Calculated properties

Within DD-RSH-CAM, Br at the Sb position (Br_Sb) in zinc-blende aluminum antimonide is found to have a r_min(Br–Al), charge state q = 0 of 2.53 Å and a Br dopant offset from the lattice site at q = 0 of 1.01 Å.
Bromine on the arsenic site in Al4Sb3As (P-43m, No. 215) (ordered phase of the alloy) was studied in r2SCAN+rVV10, where its r_min(Br–Al), charge state q = +1 equals 2.68 Å and its Br dopant offset from the lattice site at q = +1 equals 0.23 Å.